HSE06 predicts that an O vacancy near the interface of amorphous Y2O3 on amorphous SiO2 (1.3 Å into the amorphous Y2O3 from interface 1, at a site bonded to 4 Y) (remark: one site in one model; not converged with the cell's size; a lower structure may be missing; this method missed its lab check) has an Et − Ev (+2/+1), a-Y2O3 of 3.73 eV, a (+2/+1) charge transition level below the CBM of amorphous Y2O3 of 1.43 eV, an Et − Ev (+2/+1), a-SiO2 of 5.19 eV and a (+2/+1) charge transition level below the CBM of amorphous SiO2 of 2.28 eV.